First-principles data

According to PBEsol on r2SCAN geometries, interstitial N (1.4 Å outside the electrode's outer plane that the polarization points towards; nearest its centre are N at 0.0 Å, Ti at 2.1 Å and Ti at 2.2 Å) in a stack of TiN(111)/orthorhombic Hf0.5Zr0.5O2/TiN(111) stack (remark: atoms' shifts narrowly missed their lab check; one small model of the interface; the stack's own moments are left out) has an initial-state Ti 2p binding-energy shift caused by the defect (one atom 2.1 Å from the defect's centre) of 0.16 eV, an initial-state Ti 2p binding-energy shift caused by the defect (mean over 2 atoms 2.2 Å from the defect's centre) of 0.20 eV, an initial-state Zr 3d binding-energy shift caused by the defect (one atom 2.2 Å from the defect's centre) of -0.23 eV, an initial-state Zr 3d binding-energy shift caused by the defect (one atom 2.3 Å from the defect's centre) of 0.23 eV, an initial-state O 1s binding-energy shift caused by the defect (one atom 3.0 Å from the defect's centre, the lower in value of 2 sorts there) of -0.13 eV and an initial-state O 1s binding-energy shift caused by the defect (one atom 3.0 Å from the defect's centre, the higher in value of 2 sorts there) of -0.07 eV.
According to PBEsol on r2SCAN geometries, O on N's site (0.3 Å into the electrode from the electrode's outer plane; nearest its centre are O at 0.0 Å, Ti at 2.0 Å and Ti at 2.0 Å) in a stack of MIM structure with a monoclinic HfO2(010) dielectric, TiN(001) electrodes and 7.5 × 10¹⁴ cm⁻² of excess O (remark: atoms' shifts narrowly missed their lab check; one small model of the interface) has an initial-state Ti 2p binding-energy shift caused by the defect (one atom 2.0 Å from the defect's centre, the lower in value of 2 sorts there) of 0.04 eV, an initial-state Ti 2p binding-energy shift caused by the defect (one atom 2.0 Å from the defect's centre, the higher in value of 2 sorts there) of 0.31 eV, an initial-state Ti 2p binding-energy shift caused by the defect (mean over 2 atoms 2.3 Å from the defect's centre) of 0.14 eV, an initial-state O 1s binding-energy shift caused by the defect (mean over 2 atoms 2.7 Å from the defect's centre) of 0.06 eV, an initial-state N 1s binding-energy shift caused by the defect (mean over 2 atoms 2.8 Å from the defect's centre) of -0.01 eV and an initial-state N 1s binding-energy shift caused by the defect (mean over 2 atoms 2.9 Å from the defect's centre, the lower in value of 2 sorts there) of 0.04 eV.